Q: What does ωB97X-D3(BJ) give for gaseous Si2H6⁻ (doublet, anion of: disilane) (remark: the ion is at best metastable)?
A: The largest H-Si-Si angle (at the central atom) is 144 degrees.